Computed values

At the RPBE//rev-vdW-DF2 level, the reaction HiPr-amd* → iPr-amd* + H* on Al-terminated NiAl(100) (HiPr-amd: N,N'-diisopropylacetamidine, iPr-amd: N,N'-diisopropylacetamidinate) shows an intrinsic activation energy of the surface step, from the adsorbed reactant of 1.09 eV and an E$_{TS}$ − E(gas-phase reactant) of 0.32 eV.
According to RPBE//rev-vdW-DF2, the reaction Ru(CH3)Cp(CO)2* → Ru(CH3)(CO)2* + (Cp)* on Ru(0001) precovered with 6.3 CH3 per nm² (surface cell area 1.59 nm²) (remark: the layer rearranges into a higher form than its reference, and a lower one may exist; the search may have missed a lower arrangement of the layer; a lower path may have been missed; only an estimate, as no saddle converged; the reactant is unbound in this method, so this means little) has an intrinsic activation energy of the surface step, from the adsorbed reactant of 1.87 eV.
According to r2SCAN+rVV10//rev-vdW-DF2, the elementary step CH$_{3}$CCH$_{2}$* + * → CH$_{3}$CCH* + H* on Ni$_{2}$Al$_{3}$(10$\bar{1}$1) with Al termination (remark: the same calculation in rev-vdW-DF2 missed its lab check) has an intrinsic activation energy of the surface step, from the adsorbed reactant of 0.60 eV.
According to r2SCAN+rVV10//rev-vdW-DF2, the reaction NH3* → NH2* + H* on Rh(111) precovered with 1.9 (MeCp) per nm² (1.57 nm² cell) (remark: the same calculation in rev-vdW-DF2 missed its lab check on clean surfaces' barriers; the slab's lower magnetic state isn't used) has an intrinsic activation energy of the surface step, from the adsorbed reactant of 1.34 eV, an E$_{a}$,rev (from separately adsorbed products) of 1.34 eV and an E$_{TS}$ − E(gas-phase reactant) of 0.37 eV.
At the optB88-vdW//rev-vdW-DF2 level, the reaction SiH3Cl* → SiH3* + Cl* on Si-terminated CoSi2(111) precovered with 3.6 CO per nm² (1.12 nm² cell) (remark: the same calculation in rev-vdW-DF2 missed its lab check on clean surfaces' barriers) shows an intrinsic activation energy of the surface step, from the adsorbed reactant of 0.88 eV, an E$_{a}$,rev (from separately adsorbed products) of 1.20 eV, an E$_{TS}$ − E(gas-phase reactant) of 0.39 eV and a coverage-induced shift of the transition-state energy from its clean-surface value, both relative to the gas phase of -0.08 eV.
At the optB88-vdW//rev-vdW-DF2 level, the reaction Pt(CO)* → Pt* + CO* on Pt(111) (remark: the same calculation in rev-vdW-DF2 missed its lab check) shows an intrinsic activation energy of the surface step, from the adsorbed reactant of 0.62 eV.
According to rev-vdW-DF2, the reaction H2O2* → OOH* + H* on Mo(110) precovered with 4.5 N(CH3)2 per nm² (1.12 nm² cell) (remark: this method missed its lab check on clean surfaces' barriers; the path may rise further; only an estimate, as no saddle converged; further bonds break past the saddle) has an intrinsic activation energy of the surface step, from the adsorbed reactant of 0.12 eV, an E$_{a}$,rev (from separately adsorbed products) of 0.37 eV and an E$_{TS}$ − E(gas-phase reactant) of -0.22 eV.
According to optB88-vdW//rev-vdW-DF2, the surface reaction OCHC(C)CHO_ads → CCCHO_ads + HCO_ads over Ir(100) (remark: the same calculation in rev-vdW-DF2 missed its lab check) has an intrinsic activation energy of the surface step, from the adsorbed reactant of 1.12 eV.
At the r2SCAN+rVV10//rev-vdW-DF2 level, the reaction SiH2I2* → SiH2I* + I* on Co/Si-terminated CoSi(100) precovered with 3.4 CH2CHCH2 per nm² (1.17 nm² cell) (remark: the same calculation in rev-vdW-DF2 missed its lab check on clean surfaces' barriers; the layer rearranges into a higher form than its reference, and a lower one may exist; it may split as it lands; the barrier may be too high, as the path starts above the reactants' lowest state; the slab's lower magnetic state isn't used) shows an intrinsic activation energy of the surface step, from the adsorbed reactant of 0.71 eV.
At the rev-vdW-DF2 level, the reaction Al(Me-amd)(C2H5)* → Al(Me-amd)* + C2H5* on Al/Cu-terminated θ-CuAl2(101) (Me-amd: N,N'-dimethylacetamidinate) (remark: this method missed its lab check) shows an intrinsic activation energy of the surface step, from the adsorbed reactant of 0.67 eV.
At the optB88-vdW//rev-vdW-DF2 level, the reaction cyclo[CH(SiI3)CHCHCHCH]* → (Cp)* + SiI3* on Mo/Si-terminated tetragonal MoSi2(110) (remark: the same calculation in rev-vdW-DF2 missed its lab check; the path may rise further; only an estimate, as no saddle converged) shows an intrinsic activation energy of the surface step, from the adsorbed reactant of 0.30 eV and an E$_{TS}$ − E(gas-phase reactant) of -2.73 eV.
According to RPBE//rev-vdW-DF2, the reaction Ni(CH2CHCH)* → Ni* + CH2CHCH* on Ni-terminated δ-Ni2Si(100) (axes b < a < c) precovered with 8.6 SiCl per nm² (surface cell area 1.05 nm²) (remark: the layer rearranges into a higher form than its reference, and a lower one may exist; the layer has a lower arrangement that the search missed; the barrier may be far too high, as the path may not begin at the reactant's lowest pose; the saddle has no imaginary mode on a rigid slab) has an intrinsic activation energy of the surface step, from the adsorbed reactant of 2.48 eV.
At the optB88-vdW//rev-vdW-DF2 level, the reaction NiCp(NO)* → Ni(Cp)* + NO* on Ni/Si-terminated NiSi(111) precovered with 2.6 H per nm² (1.16 nm² cell) (remark: the same calculation in rev-vdW-DF2 missed its lab check on clean surfaces' barriers; the layer rearranges into a higher form than its reference, and a lower one may exist) shows an intrinsic activation energy of the surface step, from the adsorbed reactant of 0.22 eV, an E$_{TS}$ − E(gas-phase reactant) of -2.15 eV and a coverage-induced shift of the transition-state energy from its clean-surface value, both relative to the gas phase of 0.42 eV.
According to optB88-vdW//rev-vdW-DF2, SiH$_{3}$CH$_{3}$* → SiH$_{2}$CH$_{3}$* + H* on Si-terminated C54-TiSi$_{2}$(111) with 10.3 Cl/nm² preadsorbed (surface cell area 1.36 nm²) (remark: the same calculation in rev-vdW-DF2 missed its lab check on clean surfaces' barriers; the surface itself rearranges; the layer rearranges into a lower form than its reference; the layer has a lower arrangement that the search missed; the barrier may be too high, as the path starts above the reactants' lowest state; counts from the reactant's rearranged layer; the top may be too high, as its layer is in a higher form than the reactant's; may include a further rebuilding of the surface) has an intrinsic activation energy of the surface step, from the adsorbed reactant of 1.67 eV.
According to RPBE//rev-vdW-DF2, the elementary step SiClF$_{2}$* → SiF$_{2}$* + Cl* at the Si/Ti-terminated (0001) surface of Ti$_{5}$Si$_{3}$ (remark: the program warned about an electronic state) has an intrinsic activation energy of the surface step, from the adsorbed reactant of 0.81 eV.
According to RPBE//rev-vdW-DF2, Zr(C$_{2}$H$_{5}$)I$_{3}$(ads) → Zr(C$_{2}$H$_{4}$)I$_{3}$(ads) + H(ads) on Al-terminated D023-ZrAl$_{3}$(110) (remark: the barrier may be too low, as DFT didn't follow the whole path) has an intrinsic activation energy of the surface step, from the adsorbed reactant of 0.62 eV.
At the r2SCAN+rVV10//rev-vdW-DF2 level, the reaction TaCp2(NH)* → TaCp2N* + H* on N-terminated ε-TaN(10-11) (remark: the same calculation in rev-vdW-DF2 missed its lab check) shows an intrinsic activation energy of the surface step, from the adsorbed reactant of 1.53 eV.
At the optB88-vdW//rev-vdW-DF2 level, the reaction Si3H8* → SiH3SiH2* + SiH3* on Si-terminated MnP-type RhSi(011) (axes b < a < c) precovered with 12.6 Si per nm² (1.58 nm² cell) (remark: the same calculation in rev-vdW-DF2 missed its lab check on clean surfaces' barriers; the search may have missed a lower arrangement of the layer) shows an intrinsic activation energy of the surface step, from the adsorbed reactant of 0.85 eV, an E$_{a}$,rev (from separately adsorbed products) of 1.81 eV and an E$_{TS}$ − E(gas-phase reactant) of 0.15 eV.
At the rev-vdW-DF2 level, the elementary step SiCl$_{2}$I$_{2}$* + * → SiCl$_{2}$I* + I* on Mo$_{5}$Si$_{3}$(110) with Si termination (remark: this method missed its lab check; DFT didn't follow the whole path) shows an intrinsic activation energy of the surface step, from the adsorbed reactant of 0.14 eV and an E$_{TS}$ − E(gas-phase reactant) of -0.64 eV.
At the RPBE//rev-vdW-DF2 level, the reaction Si2Cl6* → SiCl2SiCl3* + Cl* on Si-terminated PtSi(011) (axes b < a < c) precovered with 3.8 PF3 per nm² (surface cell area 1.58 nm²) (remark: the layer has a lower arrangement that the search missed; the surface itself rearranges; DFT didn't follow the whole path; the reactant is unbound in this method, so this means little) shows an intrinsic activation energy of the surface step, from the adsorbed reactant of 2.74 eV.
At the RPBE//rev-vdW-DF2 level, Ru(C2H4)F4* → RuF4* + C2H4* on Al/Ru-terminated RuAl(110) (remark: only an estimate, as no saddle converged) shows an intrinsic activation energy of the surface step, from the adsorbed reactant of 0.55 eV.
At the RPBE//rev-vdW-DF2 level, the reaction ScCp2Cl* → Sc(cyclo[CCHCHCHCH])CpCl* + H* on Al/Sc-terminated Al3Sc(111) precovered with 5.4 C2H5 per nm² (2.03 nm² cell) (remark: the barrier may be too high, as the path starts above the reactants' lowest state; the reactant is unbound in this method, so this means little) shows an intrinsic activation energy of the surface step, from the adsorbed reactant of 3.37 eV.
At the rev-vdW-DF2 level, the reaction AlH(acac)* → Al(acac)* + H* on Al/Cu-terminated η2-CuAl(001) (axes b < c < a) (acac: acetylacetonate) (remark: this method missed its lab check) shows an intrinsic activation energy of the surface step, from the adsorbed reactant of 1.12 eV.
At the optB88-vdW//rev-vdW-DF2 level, the splitting of adsorbed MoOBr into adsorbed MoBr and one oxygen adatom on Si-terminated Mo$_{3}$Si(110) with silicon predeposited at an areal density of 17.7 atoms/nm² (surface cell area 1.35 nm²) (remark: the same calculation in rev-vdW-DF2 missed its lab check on clean surfaces' barriers; the surface itself rearranges; the saddle has no imaginary mode on a rigid slab; the search may have missed a lower arrangement of the layer) shows an intrinsic activation energy of the surface step, from the adsorbed reactant of 0.51 eV.